Simulation summary

4H-SiC [No. 186], 4H polytype by HSE06 (partly with r²SCAN force constants) + Boltzmann transport (3- and 4-phonon and isotope scattering) (remark: not checked against measurements) => lattice thermal conductivity at 300 K (perpendicular to c) 505 W/(m K), lattice thermal conductivity at 300 K (along c) 404 W/(m K) [experiment: thermal conductivity 345 W/(m K) (4H, single crystal, along c, 300 K, semi-insulating)]